DFT results

[r2SCAN with HSE06 band edges] B-tantalum(V) oxide, substitutional Ir on the Ta site (remark: spin-orbit coupling matters here, and is left out; less sure for a partly filled d or f shell; the carriers may be the host's own; a charge may not be stable; the host's gap is unsure): (4+/3+) transition level above the valence band = 0.42 eV, (4+/3+) transition level below the conduction band = 4.32 eV
[HISS] InGaZnO4 (IGZO) [P2/m, #10], missing O atom adjacent to substitutional Si on the Ga site, with its cations ordered, on the O site with 1 Ga + 3 In neighbours at a mean 2.15 Å, net spin 0 μB at charge +3 and 1 μB at charge +2 (remark: one charge is never the lowest (negative U); the pair isn't bound at some charges; this method missed its lab check): (3+/2+) triple donor level above the valence band = 3.52 eV, (3+/2+) triple donor level below the conduction band = 0.52 eV
[HSE06] α-quartz silicon dioxide [P3_221, #154], missing O atom adjacent to substitutional Mg on the Si site, in its lowest form at each charge (remark: its two charges lie on unlike sites or axes; not checked against measurements): (0/1−) acceptor level above the valence band = 4.88 eV
[HSE06] m-hafnium dioxide, substitutional Nb on the Hf site, net spin 1 μB at charge 0 and 2 μB at charge -1: (0/1−) acceptor level above the valence band = 4.53 eV, (0/1−) acceptor level below the conduction band = 1.19 eV